{"compound": "second transition state in the aqueous cleavage of the Al-O bond of [Al(OH)3-OSi(OH)3]⁻ (a cluster model of a silicate of Al) by HF2⁻", "system": "3 further explicit waters, etchant at 1 mol/L, a path on which the metal first binds the new group; at this point: Al-F forms", "method": "ωB97M-V/SMD//B3LYP-D4", "remark": "continuum solvation is poor at so high a charge", "Al–O(leaving group) Wiberg bond index": 0.55, "IAO-derived charge of the aluminum center [e]": 1.49, "partial charge on the leaving oxygen from intrinsic atomic orbital analysis [e]": -1.08, "Wiberg bond order (WBO) of the forming aluminum–fluorine bond": 0.14}
{"compound": "Al(OH)₂(H₂O)-OAl(OH)₂(H₂O) in water", "system": "before any attack on the bond shown by the dash, its lowest tautomer has a proton moved", "method": "ωB97M-V/SMD//B3LYP-D4", "Al–O(leaving group) Wiberg bond index": 0.41, "IAO-derived charge of the aluminum center [e]": 1.58, "partial charge on the leaving oxygen from intrinsic atomic orbital analysis [e]": -0.90, "E_HOMO [eV]": -10.886, "LUMO energy (may be a diffuse state) [eV]": 0.419}